Ta4C3 (space group R3m)
functional: DFT-r2SCAN
magnetic moment per atom: 0.00 μB per atom

Ca3TlN (space group Pm-3m), (100) surface
functional: RPBE
remark: on the Ca2N side of (100), next to Ca and N
DFT-RPBE N₂ dissociation barrier starting from the gas-phase molecule: 1.95 eV
transition-state energy ETS for dissociative adsorption of N₂ with the RPBE functional: 1.95 eV